PET-OMAD-S (machine-learned potential) run on GaAlP2 [P-4m2] finished: average volume per atom = 20.3 Å³ per atom
GGA-PBE run on InAl2P2As [I-4m2] finished: orientationally averaged effective hole mass (harmonic average) = 0.250 m_0